According to PBEsol, lead zirconate titanate 50/50 (space group #25) (remark: doubtful) has a mean electron mass of 1.00 electron masses.

According to PBE, Fe2AlB2 (space group Cmmm) has an energy of formation of -0.39 eV per atom.

According to LDA, Ga4Al3N4As3 (space group Cm) (on the lattice of Ga4Al3N4P3) has a density of states within about 0.4 eV of the Fermi level of 0.068 states/eV per atom.

At the PBEsol level, BaPbZr₂O₆ (space group #25) shows a volume of 14.6 Å³ per atom.

According to optB88-vdW, TiGeO₄ (space group #65) (+1.6% biaxial strain parallel to (001)) has a volume of 10.5 Å³ per atom.

At the PBE level, CuIn₂GeO₆ (space group #187) shows a largest spin moment on one atom of 0.000 μB.

According to PBEsol, Na₂Be₃S₄ (space group #187) (+1.2% biaxial strain parallel to (0001)) (remark: doubtful) has a hole mass (harmonic mean over directions) of 0.751 m_e.

According to PBE, TiCo₂As₁₂ (space group #15) has a volume of 18.5 Å³ per atom.